Computed values

Task: estimate the ωB97M-V/C-PCM//B3LYP-D4 result for the aqueous cleavage of the Si-N bond of SiF3-NHBH2 (a cluster model of SiBN) by HF2⁻ (3 further explicit waters, etchant at 1 mol/L, associative path) (remark: this method missed its lab check; in ωB97M-V/SMD it lies below a neighboring minimum, so is no barrier from that side).
Answer: Gibbs energy of the second transition state relative to the separated reactants (H transfer, 25 °C) 35.9 kJ/mol and Gibbs energy of the third transition state relative to the separated reactants (Si-O forms and Si-N breaks, 25 °C) 32.7 kJ/mol

Q: What does ωB97M-V/SMD//B3LYP-D4 give for H3PO4-assisted hydrolysis of the Si–N bond in the silicon nitride cluster model Si(NHSiH3)(NH2)2-NH2 in aqueous solution (3 added explicit waters, c(etchant) = 1 mol/L, along the associative path) (remark: this method missed its lab check)?
A: The Gibbs energy of the second transition state relative to the separated reactants (2 H transfers, 25 °C) is -10.4 kJ/mol and the Gibbs energy of the third intermediate relative to the separated reactants (adduct, 25 °C) is -59.5 kJ/mol.

Task: estimate the PBE0-D3(BJ)/SMD//B3LYP-D4 result for the H3PO4-assisted aqueous-phase reaction GeH(GeH3)2-GeH3 + H2O (Ge–Ge cleavage, Ge cluster model) (explicit solvation by 3 extra waters, 1 molar etchant, direct channel, not via an adduct) (remark: this method missed its lab check; in ωB97M-V/SMD it lies below a neighboring minimum, so is no barrier from that side).
Answer: Gibbs energy of the second transition state relative to the separated reactants (H transfer, 25 °C) 154.7 kJ/mol

Q: What does ωB97M-V/SMD//B3LYP-D4 give for Hf-O bond breaking by H3PO4(aq) in HfO2 modeled as a Hf(OH)3-OHf(OH)3 cluster (plus 6 explicit H2O, etchant conc. 1 M, route beginning with attachment of the incoming group to the metal) (remark: this method missed its lab check; no saddle was found, so a constrained structure stands in for it; includes the metal's uptake of water; the metal may hold too few waters; forms with a further bridge, which can be much lower, were left out)?
A: The Gibbs energy of the second transition state relative to the separated reactants (Hf-O breaks, 25 °C) is -120.6 kJ/mol.